Crystal, Symmetry, System, Method, Remark, Result
"dissociative electron ionisation of an isolated CHFClI molecule into CHClI⁺, atomic fluorine and 2 outgoing electrons", -, -, ωB97M-V//ωB97X-D3(BJ), -, thermochemical threshold at 0 K 12.56 eV
adlayer of dmpd on Ru(10-11), -, "1.59 nm² cell, dmpd: 2,4-dimethylpentadienyl", RPBE//rev-vdW-DF2, "not checked against measurements; a forced packing, past saturation", "E_f per adsorbate at 3.2 nm⁻² (average, referenced to CH4(g) and H2(g)) 8.10 eV; E_f per adsorbate at 3.8 nm⁻² (average, referenced to CH4(g) and H2(g)) 8.83 eV"
amorphous Si3N4 with 4.3 NH2 and 4.3 NH per nm², -, "reaction N-H* + MoO2Cl2 → N-MoO2Cl* + HCl at a full inhibitor layer of phenol (bound by phenol → C6H5O* + H*; 1.7 per nm²), 1.16 nm² cell", optB88-vdW//r²SCAN+rVV10, not checked against measurements; its edge-sharing tetrahedra may be unusually reactive; one patch of a glass that a learned potential made; the slab has a lower form, "apparent barrier (transition state vs. separated reactants) -0.15 eV; activation barrier from the adsorbed state 1.24 eV; reaction energy with the products still adsorbed, referenced to the separated reactants -0.50 eV; ΔE, separated reactants → separated products 0.00 eV"
4H-SiC, "P63mc, No. 186", "F at the C position neighboring an interstitial N atom, 4H polytype, charge +1, spin 1/2, on the hexagonal site of C, about Cs symmetry, nucleus: Si with 4 C at 1.88 to 1.90 Å, 3.02 Å from the atom with the most spin, mean of 2 alike", HSE06, "a lower, rearranged state exists; the isotropic part lacks core polarization", smallest-magnitude principal value of the ²⁹Si hyperfine tensor -1.61 MHz; intermediate-magnitude principal value of the ²⁹Si hyperfine tensor -1.96 MHz; ²⁹Si A-tensor eigenvalue of greatest magnitude -4.45 MHz
Ni1 Si1, "Pnma, No. 62", Ge at the Ni position, RPBE on r²SCAN geometries, not checked against measurements, "Ge impurity formation energy, referenced to bulk Ge and bulk Ni 3.35 eV"
reactant complex of the gas-phase protolysis CuCl + CH3CH(CH3)OH → Cu(CH3CH(CH3)O) + HCl, -, 2S+1 = 1, ωB97X-D3(BJ), -, S − S(separated reactants) at 298 K and 1 bar -146.8 J/(mol K); Σq_Hirshfeld (atoms of reactant 1) -0.22 e
"initially bare Si0.5Ge0.5(100), with buckled dimers (p(2×2)), after adsorbing 4.9 HF per nm²", -, 1.23 nm² cell, r²SCAN+rVV10, "a rebuilt layer, which a real surface needn't reach; from a provisional projection; one random arrangement of the alloy", "mean ICOHP of the intact back bonds to Ge, Si before the modification (surface Ge bonded to 1 H of the added atoms) -4.79 eV; mean ICOHP of the intact back bonds to Ge, Si after the modification (surface Ge bonded to 1 H of the added atoms) -5.22 eV"
Co adatom on Co(10-10), -, -, transition-state theory on RPBE, the same calculation in r2SCAN+rVV10 missed its lab check on barriers, jump rate per path along the easiest diffusion direction at 25 °C 9.1e+09 s⁻¹; jump rate per path along the easiest diffusion direction at 100 °C 3.1e+10 s⁻¹; jump rate per path along the easiest diffusion direction at 250 °C 1.3e+11 s⁻¹
Al1 Ni1, "Pm-3m, No. 221", "suspended (110)-oriented film, 1.21 nm in thickness,, 6-atomic-layer slab, ordered N adsorption on the top side at a coverage of 8.6 × 10¹⁴ atoms/cm²", PBEsol on rescaled r²SCAN geometries, -, electronic density of states D(E_F) per atom of the conducting material 0.516 states/(eV atom)
wurtzite AlN, -, "Ge at the N position, charge 0, spin 1/2, about C1 symmetry, nucleus: Al with 4 N at 1.87 to 1.90 Å, 4.83 Å from the atom with the most spin", PBEsol on HSE06 geometries, "the sign means little, as η is near 1", ²⁷Al nuclear quadrupole coupling constant (NQCC) 2.12 MHz
Al–ligand bond cleavage on Al-terminated Al3Ta(110) (Al(N(CH3)2)I* → AlI* + N(CH3)2*), -, -, harmonic transition-state theory on r²SCAN+rVV10//rev-vdW-DF2, the same calculation in rev-vdW-DF2 missed its lab check on barriers, log10 of the forward rate constant in s⁻¹ at 200 °C -0.1; log10 of the forward rate constant in s⁻¹ at 300 °C 2.2; log10 of the forward rate constant in s⁻¹ at 400 °C 3.8
"In-Ga-Zn oxide (amorphous, 1:4:1 metal atomic ratio)", -, "O atom (bonded to 2 In and 1 Ga; to 2 In, 1 Ga and 1 Zn without the defect; 3.50 Å from the defect) at interstitial H (charge -1; as a hydroxyl; nearest metals Ga at 2.4 Å, Ga at 2.5 Å, In at 2.6 Å, Ga at 2.7 Å and In at 2.9 Å)", LAK on r²SCAN geometries, "such values missed their lab check; a learned potential made the glass; metals trap two of the electrons, and in HSE06 such forms are almost never as stable as charge +1; includes a lasting rearrangement of the glass", nuclear quadrupole coupling constant C_Q of ¹⁷O 5.75 MHz
"In-Ga-Zn oxide (amorphous, 2:2:1 metal atomic ratio)", -, "O atom (bonded to 1 In, 1 Ga and 2 Zn; 3.76 Å from the defect) at interstitial H (charge +1; as a hydroxyl; nearest metals In at 2.6 Å, In at 2.8 Å, In at 2.9 Å, In at 3.0 Å and Ga at 3.1 Å)", LAK on r²SCAN geometries, such values missed their lab check; a learned potential made the glass, nuclear quadrupole coupling constant C_Q of ¹⁷O 2.16 MHz
wurtzite AlN with Zn on 4.17% of the cation sites and Zr on 4.17% of the cation sites, -, "stress-free, one quasi-random Al44Zn2Zr2N48 cell, single domain", r²SCAN+rVV10, not checked against measurements, "piezoelectric coefficient e33 1.65 C/m2; piezoelectric coefficient e31 -0.62 C/m2; piezoelectric coefficient e15 -0.33 C/m2; substrate-clamped piezoelectric coefficient (e31,f) -1.15 C/m2"
reaction AlH3(N(CH3)3)* → AlH3* + N(CH3)3* on Al-terminated γ-TiAl(110), -, -, optB88-vdW//rev-vdW-DF2, the same calculation in rev-vdW-DF2 missed its lab check, energy barrier for the surface reaction from the adsorbed initial state 0.97 eV; transition-state energy relative to the gas-phase reactant -0.85 eV
a free-standing (111) film of 5 cation layers cut from polar orthorhombic (Pca21) HfO2, -, "polar axis c, with 2 H2O taken up on each face and 1 × (H⁺ taken off on the positive face and H⁺ added on the negative face) per 45 Å² cell", r²SCAN+rVV10, not checked against measurements, average bond length of OH coordinated to 2 cations on the negatively polarized surface 2.19 angstrom; mean Bader charge on OH bonded to 2 cations at the negative polar face -0.69 e; mean metal–H2O distance for H2O bonded to 1 metal atom at the negative polar face 2.28 angstrom; average Bader charge q_B of H2O attached to 1 cation on the negatively polarised face 0.03 e
In-Zn-O in the amorphous phase (In:Zn at. ratio 5:1), -, "O atom (bonded to 4 In; 3.44 Å from the defect) at interstitial H (charge -1; as H on metal; nearest metals In at 2.0 Å, In at 2.0 Å, In at 2.7 Å, In at 3.1 Å and In at 3.2 Å)", r2SCAN, "not checked against measurements; a learned potential made the glass; usually not the lowest form at this charge; includes a lasting rearrangement of the glass; without the cell's charged background, about 0.2 eV higher per unit of positive charge; with the core hole its sign may differ", initial-state contribution to the O 1s binding energy shift from the average over O atoms in the defect-free film -0.12 eV; initial-state ΔBE(O 1s) vs. the same atom without the defect -0.07 eV
pristine iridium (111) substrate, -, "I atom (bonded to 3 Ir of the surface) of reacted HI (split into I (on Ir) and H (on Ir)), coverage = 0.98/nm2", RPBE ΔSCF on r²SCAN+rVV10 geometries, "its lab check passed, but had no case like this; other products may be lower", binding energy E_b of the iodine 3d5/2 level with respect to the Fermi energy after calibration to one experimental line 619.99 eV
As2 Se3, "C2/m, No. 12", interstitial Zn atom, r²SCAN+rVV10 with HSE06 band edges, a lower state may be missing; this method missed its lab check, (0/+2) thermodynamic transition level above the valence band edge 0.43 eV; (0/+2) thermodynamic transition level below the conduction band edge 0.64 eV
polar orthorhombic (Pca21) HfO2 with Sr on 3.12% of the cation sites and compensating vacancies on 1.56% of the O sites, -, "(001) thin film, in-plane biaxial strain -2%, one Hf31SrO63 quasirandom supercell, homogeneous ferroelectric switching along the Pbcm path in which O²⁻ penetrates the cation planes", HSE06 on r²SCAN+rVV10 geometries, not checked against measurements, ΔE_sw (switching barrier) 160.3 meV per formula unit
amorphous InGaZnO4, -, "In atom (bonded to 4 O; 3.28 Å from the defect) at an O vacancy holding one H (charge -1; as H on metal; the missing O was bonded to 2 Ga and 1 Zn; nearest metals Zn at 1.6 Å, Ga at 1.8 Å, Ga at 1.9 Å, Zn at 3.2 Å and In at 3.3 Å)", HSE06 on r²SCAN geometries, "such values missed their lab check, which had only other elements; a learned potential made the glass; it may ionize in a larger cell; metals trap two of the electrons, and in HSE06 such forms are almost never as stable as charge +1", nuclear quadrupole interaction constant C_Q(¹¹⁵In) -237 MHz
solid Ga(C12H22N3)H2 (C12H22N3 has SMILES CN(C)Cc1ccc(CNC(C)(C)C)[n-]1), -, "molecular crystal, C2/c symmetry, primitive-cell Z = 4, hypothetical structure with the Al analogue as template", PBE0-D4//rev-vdW-DF2, the same calculation in rev-vdW-DF2 missed its lab check on differences between like compounds, sublimation energy at 0 K without ZPE 117.1 kJ/mol; ΔH_sub(298 K) estimated as ΔE_static − 2RT 112.2 kJ/mol; ΔE_disp (D4 part of the static sublimation energy) 109.5 kJ/mol
Cu4 Se3 Tl1, "P4/mmm, No. 123", after r2SCAN structural relaxation, r²SCAN+SOC, -, average Fermi velocity 3.61 ×10⁵ m/s
As1 Ge1 Se1, "Pnna, No. 52", interstitial Co atom, r²SCAN+rVV10, a lower state may be missing, "number of unpaired electrons (q = +2) 3; number of unpaired electrons (q = +1) 2; number of unpaired electrons (q = 0) 1; number of unpaired electrons (q = -1) 0.0; m_loc(Co), q = +2, PAW-sphere projection 2.39 μ_B; m_loc(Co), q = +1, PAW-sphere projection 1.84 μ_B"